Calculated properties

Within r2SCAN, the neutral Va_{Ge} defect (4-fold site) in Y2Ir4GaGe3 (P-4m2, No. 115) (30-atom supercell) is found to have an average nearest-neighbor outward relaxation at the defect site of -0.638 Å and a max. displacement of host atoms of 0.658 Å.
rock-salt HgS was studied in mTASK, where its optical reflectance for 589 nm light equals 29.28 %, its index of refraction at 589 nm equals 3.331, its index of refraction at 193 nm equals 1.090 and its absorption index k at 193 nm equals 1.516. Experiment gives HgS (cinnabar, P3121) a refractive index of 2.854 (at 589 nm).
The (11-20) surface of In2Ga2P3As (P3m1) (6.0 Å film) was studied in HSE06, where its theoretical direct band gap equals 1.718 eV.
Within r²SCAN+rVV10, Cu substituting for Pd (site 3 of 3) in Fe6CoPd3Ni2 (P4mm) (16.7% Cu) is found to have a near-Fermi-level density of states (DOS, window half-width ≈ 0.4 eV) of 0.659 states/eV per atom, a spin polarization near the Fermi level of -60.59 %, a total magnetic moment per cell of 44.7 μB and a largest atomic spin magnetic moment of 3.188 μB.
The In_{Pd} defect (site 2 of 3) in Pd5AuAl6 (P2/m, No. 10) (1/20 substitution) was studied in PBEsol (remark: doubtful), where its substitution energy equals 2.8 eV.
A (100)-oriented surface of FeCu8 (I4/mmm, No. 139) (7.6 Å thick) was studied in HSE06 (remark: not the ground state), where its theoretical band gap equals 0.0 eV.
Within LDA, LuScTaNbO8 (P2, No. 3) (remark: doubtful: it includes the strain energy of another functional's geometry) is found to have a formation energy of -3.5 eV atom⁻¹.
Within SG4, a (100)-oriented surface of Hf3RhCo2 (Cmmm, No. 65) (9.0 Å thick) is found to have a surface energy per unit area of 1.8 J m-2.
Within MS-PBEl, a (100)-oriented surface of YPd2Si2 (I4/mmm, No. 139) (10.2 Å thick) is found to have an electron work function of 4.2 eV.
The Mn_{As} defect in CdAs2 (I4_122, No. 98) (1/16 substitution) was studied in PBEsol, where its total magnetic moment per cell equals 4 μB and its largest atomic spin magnetic moment equals 3.414 μB.
The neutral Va_{In} defect (next to 10 Ca and 2 In) in Ca7In3O2 (Cmmm, No. 65) (24-atom cell, chemical potentials of the pure elements) was studied in LDA (remark: doubtful: it includes the strain energy of another functional's geometry), where its defect formation energy equals 2.6 eV.
A (11-20)-oriented surface of Cd2Zn3STe4 (R3m, No. 160) (8.6 Å thick) was studied in HSE06, where its CBM depth below vacuum equals 3.5 eV.
A (010)-oriented surface of La5PAs4 (Immm, No. 71) (9.1 Å thick) was studied in r²SCAN+D3(BJ)-ATM, where its VBM depth below vacuum equals 3.8 eV.
A (10-10)-oriented surface of CaCuBi (P6_3mc, No. 186) (15.9 Å thick) was studied in r2SCAN, where its surface energy per unit area equals 0.9 J m-2.
Within r²SCAN+SOC, the In_{Ag} defect in Ba4Rh2Ag (I-42d, No. 122) (1/4 substitution) (remark: doubtful) is found to have a substitution energy of 0.1 eV.
The neutral Va_{Zn} defect (site 2 of 3) in Cd3Zn3S2Se4 (Pm, No. 6) (24-atom cell, chemical potentials of the pure elements) was studied in PBEsol, where its defect formation energy equals 3.3 eV.